Crystal	Space group	Theory	Volume [Å³/atom]
Zr3InC	C2/m	PET-MAD-S 1.6 (machine-learned potential)	19
NbV2Mo3Si2	C2	r²SCAN+D3(BJ)	14
Hf2Fe3Sn	P63/mmc	PET-OMat-S (machine-learned potential)	16
Rh3Ga	I4/mmm	PET-MAD-S 1.6 (machine-learned potential)	14